fluorite-type BaCl2
functional: DFT (PBEsol)
unit cell dimension a: 7.242 Å
calculated density: 3.641 g/cm3
average nearest-neighbor distance ⟨dNN⟩: 3.136 Å
distance from chlorine to the closest atom in its first coordination shell: 3.136 Å
maximum distance from Cl to its first-shell neighbors: 3.136 Å
measured: a = 7.311 Å (fluorite); BaCl2 (Pnma): density = 3.9 g/cm³ (given as relative density)